amorphous SiO2 with 4.1 OH per nm², carrying the product of Ru(chd)(CO)3 → Ru(chd)(CO)2* + CO, reaction Ru(chd)(CO)2* + H2 → RuH(CO)2(chd·H)*, at a gas pressure of 10 Pa, in a 1.45 nm² simulation cell by transition-state theory on rev-vdW-DF2//r²SCAN+rVV10 (remark: not checked against measurements; one patch of a glass that a learned potential made; the precursor's own reaction is doubtful; the slab has a lower form; with estimated vibrations) -> log10 of the forward rate constant from the adsorbed state (s⁻¹) at 250 °C -3.9
the gas-phase dissociative ionization e⁻ + ZnCl(hmds) → ZnCl + hmds⁺ (rearranged) + 2 e⁻, hmds: bis(trimethylsilyl)amido by B2GP-PLYP-D3(BJ)//ωB97X-D3(BJ) (remark: not checked against measurements) -> thermochemical reaction threshold ΔE(0 K) 9.58 eV
surface-bound NO on the (0001) facet of ruthenium, surface cell area 1.02 nm² by optB88-vdW//rev-vdW-DF2 -> integral adsorption energy per adsorbate at 1.0 nm⁻² (negative if bound) -2.79 eV, integral adsorption energy per adsorbate at 3.9 nm⁻² (negative if bound) -2.71 eV, integral adsorption energy per adsorbate at 7.9 nm⁻² (negative if bound) -2.63 eV, integral adsorption energy per adsorbate at 9.8 nm⁻² (negative if bound) -2.60 eV, integral adsorption energy per adsorbate at 11.8 nm⁻² (negative if bound) -2.58 eV, integral adsorption energy per adsorbate at 13.8 nm⁻² (negative if bound) -2.41 eV
monoclinic HfO2 (P21/c), C on O's site next to Si on Hf's site, charge +1, spin 1/2, on the O site with 4 Hf at a mean 2.20 Å, about C1 symmetry, nucleus: Hf with 7 O at 2.01 to 2.37 Å, 3.37 Å from the atom with the most spin by r²SCAN on HSE06 geometries (remark: this charge is never the stable one) -> net unpaired spin inside the atomic Voronoi polyhedron 0.006 electrons
Si–O bond scission in Si(CH3)(OH)2-OSi(OH)3, a molecular model of low-k organosilicate glass, via acidic hydrolysis with H3O⁺ in water, 3 additional explicit H₂O, etchant at 1 mol L⁻¹, alternative pathway (direct, no adduct) rather than the lowest found by PBE0-D3(BJ)/SMD//B3LYP-D4 (remark: this method missed its lab check; probably too high, as the hydronium must stay beside the bond) -> effective activation Gibbs energy at 25 °C (maximum rise above the lowest preceding minimum, reactants included) 97.8 kJ/mol
formation of Al(CH3CH(CH2)CH3)* and F* from Al(CH3CH(CH2)CH3)F* on the Al-terminated (100) facet of RuAl by optB88-vdW//rev-vdW-DF2 (remark: this method puts whole depositions too far uphill) -> reaction energy for separately adsorbed reactants and products 0.69 eV
N-incorporated SiO2 on the polar surfaces of 4H-SiC, Si atom (bonded to 2 O at 1.60 to 1.63 Å, 1 N at 1.74 Å and 1 Si at 2.43 Å; 1.5 Å from the defect's centre; 1.8 Å into the amorphous SiO2 from the interface at the Si face (0001) of 4H-SiC) at an O vacancy (charge 0; 2.0 Å into the amorphous SiO2 from the interface at the Si face (0001) of 4H-SiC) in a stack by r²SCAN ΔSCF on HSE06 geometries (remark: atoms' shifts narrowly missed their lab check; one small model of the interface; the frozen core made Si's shifts 12% too large in test molecules; includes this model's interface dipole) -> shift in the silicon 2p core-electron binding energy from its mean inside the pristine 4H-SiC 1.23 eV
clean, 2×1-reconstructed (001) face of silicon, band of the Si-H stretch of SiH bonded to three Si (one mode per cell) at the reacting site after the step NH3(g) → NH2* + H* (at the two atoms of one dimer (bare Si and bare Si)), cell area 2.4 nm² by rev-vdW-DF2 (remark: the product may have lower forms) -> wave number (harmonic) 2078 1/cm
amorphous InGaO_x (In/Ga = 1/5), O atom (bonded to 1 In and 2 Ga at 1.83 to 2.12 Å), pristine, quenched model 2 by r²SCAN with semicore states (remark: such values missed their lab check; a learned potential made the glass) -> ¹⁷O quadrupolar coupling constant C_Q 6.36 MHz
gaseous Ir(NH2)2⁺, triplet, cation of: diamidoiridium by r²SCAN-D4//ωB97X-D3(BJ) (remark: the singlet is spin-contaminated, so the true gap is probably about twice this; a ground state's spin is unsure) -> singlet energy relative to the triplet (without ZPE) 0.12 eV
an O vacancy in amorphous In-Ga-Zn oxide (In:Ga:Zn = 5:1:6), mean over samples, Fermi level at the conduction band minimum, against ½O2 by DD-PBE0 (remark: a learned potential made the glass; not checked against measurements) -> E_f at the most stable site (q = +2) 2.34 eV, E_f at the most stable site (q = 0) 2.49 eV
amorphous Si3N4 with 4.3 NH2 and 4.3 NH per nm², MoO2Cl2 adsorbed on a full inhibitor layer of butanoic acid (bound by nPrCOOH + NH2* → C4H7O2* + NH3; 4.3 per nm²), 1.16 nm² cell by optB88-vdW//r²SCAN+rVV10 (remark: not checked against measurements; one patch of a glass that a learned potential made; the slab has a lower form) -> molecular E_ads, negative for exothermic adsorption -0.98 eV
titanium disilicide (Fddd), vacancy-mediated titanium self-diffusion, self-diffusion, lattice parameters a < b < c, rich limits from the elemental reference phases or the onset of spontaneous vacancy formation, neglecting other compounds by r²SCAN (remark: this method missed its lab check; an upper bound; diffusion in real samples may be far faster) -> Q with thermal equilibrium vacancies (Ti-rich limit) 7.99 eV, Q with thermal equilibrium vacancies (Si-rich limit) 6.41 eV
breaking of the Si-N bond by OH⁻(aq) in SiN_x modeled as the cluster Si(NH2)(OH)2-NHSiH3, 3 additional explicit H₂O, etchant at 1 mol L⁻¹, associative reaction path by LC-ωPBE-D3(BJ)/SMD//B3LYP-D4 (remark: this method missed its lab check; probably overstates the barrier, as another protonated group would leave first; ωB97M-V's Si-N barriers are far below those from measured etch rates) -> effective activation Gibbs energy at 25 °C (maximum rise above the lowest preceding minimum, reactants included) 50.9 kJ/mol, log10(k_Eyring/s⁻¹) per bond at 25 °C with 1 mol/L etchant 3.9
amorphous Pd80Si20 with one Pd atom replaced by Rh, sample mean, one value per site by r²SCAN (remark: this method missed its lab check; a learned potential made the glass; other atoms move most in some hops; some hops don't start from their lowest state; some hops differ from the host atom's; only 2 sites gave a value; sites were chosen for an easy hop of the host's atom) -> vacancy-hop activation energy relative to Pd self-diffusion (migration barrier difference minus binding energy) 0.05 eV
tetragonal P42/nmc HfO2 with Sc substituting 12.5% of the cation sites and charge-compensating vacancies on 3.12% of the O sites, stress-free, Hf28Sc4O62 SQS supercell, one configuration by r²SCAN+rVV10 (remark: this method missed its lab check; the tetragonal cell is distorted, and is tetragonal only on average) -> direction-averaged clamped-strain static permittivity 31.5, smallest principal component of the clamped static dielectric tensor 20.1, intermediate principal value of the clamped static dielectric tensor 31.9, largest principal static dielectric constant at fixed strain 42.7
amorphous In-Ga oxide (In:Ga = 1:1), O atom (neighbours Ga at 1.81 Å (which has 4 O), In at 2.11 Å (5 O), In at 2.16 Å (5 O); 2.61 Å from the defect) at an O vacancy holding one H (charge +1; as H on metal; the missing O was bonded to 1 In and 3 Ga; nearest metals Ga at 1.8 Å, In at 2.0 Å, Ga at 2.5 Å, Ga at 2.7 Å and Ga at 3.0 Å) by LAK on r²SCAN geometries (remark: such values missed their lab check; a learned potential made the glass) -> ¹⁷O quadrupolar coupling constant C_Q 5.42 MHz, electric field gradient asymmetry parameter 0.70
2H-molybdenum disulfide (P6_3/mmc), Ga_Mo defect by r²SCAN+rVV10 -> closest gallium–sulfur distance, charge state 0 2.45 Å, Ga displacement from the ideal lattice site, charge state 0 0.04 Å, closest gallium–sulfur distance, charge state -2 2.41 Å, Ga displacement from the ideal lattice site, charge state -2 0.03 Å, closest gallium–sulfur distance, charge state -3 2.41 Å, Ga displacement from the ideal lattice site, charge state -3 0.03 Å
interstitial H in amorphous In-Ga-Zn oxide (In:Ga:Zn = 3:1:2), mean over 3 sites with 2 In around the site, Fermi level at the conduction band minimum, against ½H2 by HSE (remark: a learned potential made the glass; not checked against measurements) -> defect formation energy ΔE_f(q = -1) with q = -1 limited to hydride geometries 0.99 eV
cubic indium oxide, Ru_In defect, charge +2, spin 3/2, on the In site with 6 O at a mean 2.18 Å, about S6 symmetry, nucleus: In with 6 O at 2.11 to 2.24 Å, 3.85 Å from the atom with the most spin, mean of 6 alike by PBEsol on HSE06 geometries (remark: the isotropic part lacks core polarization) -> isotropic hyperfine coupling constant a_iso for ¹¹⁵In 6.61 MHz, ¹¹⁵In dipolar hyperfine coupling T (A∥ = A_iso + 2T) 0.79 MHz
single gas-phase pair of neutral C and Os atoms, lowest-energy electronic solution found, vs. two non-interacting atoms by scalar-relativistic ωB97M-V (remark: not checked against measurements; lacks spin-orbit coupling, which matters here) -> energy relative to the separated atoms at R = 1.4 Å -3.416 eV, energy relative to the separated atoms at R = 1.5 Å -5.238 eV
wurtzite-structure GaN with 16.7% of its cation sites occupied by Y, (0001) film, biaxial strain ε = +2%, one Ga40Y8N48 quasirandom cell, no domain walls by GGA-PBEsol (remark: the same calculation in r2SCAN+rVV10 missed its lab check) -> effective piezoelectric coefficient d33,f of a clamped film along the film normal 7.37 pm/V
the reaction CH3CH* + O* → CH2CH* + OH* on Pt(111) by optB88-vdW//rev-vdW-DF2 (remark: not checked against measurements) -> reaction energy for separately adsorbed reactants and products -0.16 eV
hydrogen interstitial defect in amorphous In-Ga-Zn oxide of metal composition In:Ga:Zn = 2:2:1, independent structural model 3 with 168 atoms by HSE (remark: a learned potential made the glass; not checked against measurements; the RPA puts such levels lower in energy) -> (+1/-1) transition level below the conduction band minimum (most stable site for each charge state, hydride only for charge -1) -0.94 eV, E_C − ε(+1/-1) with each charge state at its lowest-energy site -0.44 eV
added Al atom in a-La2Si2O7, charge state +3, E_F at midgap, averaged over the lowest-energy site of each cell by PBEsol on r²SCAN geometries (remark: not checked against measurements; a learned potential made the glass) -> solution energy with bulk aluminum as the reference state -2.74 eV, solution energy (atomic Al reference) -6.55 eV
the gas-phase dissociation NI3⁺ → NI2⁺ + I by ωB97M-V//ωB97X-D3(BJ) (remark: not checked against measurements; a ground state's spin is unsure) -> E_diss at 0 K 1.64 eV
AlN(10-10), with one NH2 on each top Al and one H on each top N, band of the Al-N stretch of NH bonded to Al and Hf (mixed with the motion of the slab's own bonds; one mode per cell) at the reacting site after the step N-H* + Hf(NMe2)4 → N-Hf(NMe2)3* + HNMe2, 0.9 nm² cell by rev-vdW-DF2 (remark: not checked against measurements; the product may have lower forms) -> infrared intensity I_⊥ (per cell, field perpendicular to the surface plane) 51 km/mol
Al(N(CH3)2)F2* → Al(N(CH3)2)F* + F* on the Al-terminated γ-TiAl(110) surface by harmonic transition-state theory on r²SCAN+rVV10//rev-vdW-DF2 (remark: the same calculation in rev-vdW-DF2 missed its lab check on barriers; the slab's lower magnetic state isn't used) -> log10 of the forward rate constant in s⁻¹ at 200 °C 4.9, log10 of the forward rate constant in s⁻¹ at 300 °C 6.4, log10 of the forward rate constant in s⁻¹ at 400 °C 7.4, log10 of the site-normalized backward rate constant in s⁻¹ at unit coverages, 300 °C 11.0, log10 of the reactive uptake coefficient per gas-surface collision at T = 300 °C 0.0
4H-silicon carbide, vacancy on C's site, polytype 4H, site C_h, q = +2, carrier scattering excluded, direction-averaged by r²SCAN + T-matrix and Boltzmann transport (remark: this method missed its lab check on dopants that give free carriers; the defect's scattering is probably a little low; a lower structure may have been missed; this charge state may not be the stable one) -> 300 K lattice thermal conductivity at a defect density of 1E17 cm-3 427 W/(m K), lattice component of the thermal conductivity at 300 K with 1 × 10¹⁸ defects per cm³ 413 W/(m K), phonon thermal conductivity at 300 K and a defect density of 1 × 10¹⁹ cm⁻³ 337 W/(m K), phonon thermal conductivity at 300 K and a defect density of 1 × 10²⁰ cm⁻³ 185 W/(m K)
a-InGaZnO4 (low density, 5.24 g/cc), O atom (bonded to 1 In, 1 Ga and 1 Zn at 1.81 to 2.08 Å), pristine, quenched model 4 by LAK on r²SCAN geometries (remark: such values missed their lab check; a learned potential made the glass) -> ¹⁷O quadrupolar coupling constant C_Q 5.80 MHz
a-In-Ga-O (In:Ga = 2:1) containing an O_i defect, at a site where it rests at charge 0 as a peroxide ion, with O bonded to In at 2.12 Å, In at 2.19 Å, and O bonded to In at 2.22 Å, In at 2.25 Å, In at 2.35 Å, Fermi level at the conduction band minimum, against ½O2 by DD-PBE0 (remark: a learned potential made the glass; not checked against measurements, and a related check on crystals missed; a single hole may be bound too weakly; one site in one model) -> E_f (q = -1) 0.47 eV
bare Cu(111) versus amorphous SiO2 with 4.1 OH per nm², initial uptake of (cyclopentadienyl)tris(dimethylamido)hafnium after the inhibitor butanethiol (100 Pa; a full layer wherever it stays), precursor at 10 Pa by transition-state theory on optB88-vdW//r²SCAN+rVV10 (no better than guessing on published processes) (remark: r2SCAN+rVV10 missed its lab check on sticking probabilities; first steps on ideal surfaces, not a film's selectivity; one patch of a glass that a learned potential made; the slab has a lower form; this approach missed its lab check on selectivity; uptake on Cu(111) is rough) -> lg of the substrate-to-substrate uptake rate ratio, Cu(111) divided by SiO2, T = 150 °C -30.5, lg of the substrate-to-substrate uptake rate ratio, Cu(111) divided by SiO2, T = 250 °C -26.5